- SnPbSeTe (Pmn21): DFT-LDA theoretical smallest direct gap 0.468 eV
- BaHOBr (P6_3mc), on the lattice of SrHOBr: HSEsol+SOC theoretical smallest direct gap 6.075 eV
- PbClBr (P4/nmm): GGA-PBEsol theoretical smallest direct gap 2.836 eV
- BaMgHfSe4 (P4/nbm): RS-DDH theoretical smallest direct gap 4.143 eV
- K2AlTlTe4 (I-42m): DD-r2SCANH theoretical smallest direct gap 1.739 eV
- CsK2TlCl4 (P2/m): r²SCAN theoretical smallest direct gap 4.568 eV
- Au4H4SeS3 (Cm), -1.6% biaxial strain in the (100) plane: HSE06+D3(BJ) theoretical smallest direct gap 2.200 eV
- chalcopyrite copper aluminum ditelluride, -2.4% biaxial strain in the (001) plane: GGA-PBEsol theoretical smallest direct gap 1.210 eV; vs measured: unstrained CuAlTe2 (chalcopyrite, I-42d): band gap = 2.06 eV (300 K)